First-principles data

## CoFe2 [P-3m1], +2.4% biaxial strain in the (0001) plane, other dimensions held
r²SCAN results
magnetic moment: 2.5 μB/atom

## W3VS4Te4 [P3m1]
rMS-RPBEl results
magnetic moment: 0.1 μB/atom

## V2MgF12 [I-42d]
PBE+U results
magnetic moment: 0.0 μB/atom

## OsHBr2Cl4 [C2/m]
r2SCAN+D3(BJ) results
magnetic moment: 0.4 μB/atom